[r2SCAN] MgZrAu (P-62m, No. 189): mean atoms-in-molecules (AIM) charge on Mg = 1.53 e, mean atoms-in-molecules (AIM) charge on Zr = 1.51 e, mean atoms-in-molecules (AIM) charge on Au = -3.04 e
[r²SCAN shifted to the HSE06 gap] CsLiMnS₂ (I-4m2, No. 119): n∞ = 2.03, high-frequency dielectric constant = 4.11, refractive index at a wavelength of 589 nm = 2.10, birefringence in the long-wavelength limit = 0.100, birefringence Δn at 589 nm = 0.125, Abbe no. = 20
[r²SCAN+rVV10] Cs₂NaPuCl₆ (I4/m, No. 87): electron mass m* in the basal (ab) plane = 39 m_e, me* along c = 42 m_e
[r²SCAN+rVV10] CsZnGaAs₂ (C2/m, No. 12): Zn quadrupolar coupling constant CQ (absolute value) = 12.7 MHz, highest pure quadrupole resonance frequency of zinc = 3.71 MHz, electric field gradient Vzz at Ga = 6.81 ×10²¹ V/m², EFG asymmetry (Ga) = 0.25, Ga quadrupolar coupling constant CQ (absolute value) = 28.2 MHz, highest pure quadrupole resonance frequency of gallium = 14.2 MHz
[r2SCAN] Sc₃SnO (P4/mbm, No. 127): shear modulus G = 51.7 GPa, Young's modulus (Y) = 133 GPa, ν = 0.29, density ρ = 5.07 g/cm³, bulk modulus under hydrostatic loading = 101 GPa, universal anisotropic index = 0.60
[r²SCAN+rVV10] Cs3Ca2At2Br5 (I4/mmm): electron density-of-states effective mass = 0.32 m_e, NC (300 K) = 4.6e+18 cm^-3, energy offset of the second conduction band from the first = 0.08 eV, mh = 3.0 m_e, mdh* = 7.5 m_e, effective density of states in the valence band at room temperature = 5.1e+20 cm^-3
[r²SCAN+rVV10] demicheleite-(I) (bismuth thioiodide): S quadrupolar coupling constant CQ (absolute value) = 9.48 MHz, highest pure quadrupole resonance frequency of sulfur = 5.13 MHz, electric field gradient Vzz at I = -26.4 ×10²¹ V/m², EFG asymmetry (I) = 0.59, I quadrupolar coupling constant CQ (absolute value) = 440 MHz, highest pure quadrupole resonance frequency of iodine = 124 MHz
[r2SCAN] Ta₂Cr₃Al (R-3m, No. 166): ε″ (interband, 3 eV) = 20, ε″ (interband, 5 eV) = 10